In3AlGa2Zn3O12 (No. 8)
functional: GGA-PBE
mixing energy relative to InGaZnO4 and InAlZnO4 in the R3m structure: -1.630 meV atom⁻¹

In2AlGaZn2O8 (No. 160)
functional: MACE-MPA-0+D3(BJ) (machine-learned potential)
remark: doubtful: the cell and its end members may not have kept one structure
mixing energy relative to InGaZnO4 and InAlZnO4 in the R3m structure: 1.755 meV atom⁻¹